Formula; Symmetry; Case; Functional; Calculated E_g (direct) [eV]; lab value
gamma-Zn3P2O8; P2_1/c; applied [001]–[010] shear of +3%; DFT (LDA); 3.946; -
wurtzite cadmium sulfide; P6_3mc; (0001) plane strained biaxially by +2%, remaining dimensions unchanged; DFT (PBE); 1.017; unstrained CdS (P63mc): band gap = 2.4 eV (295 K)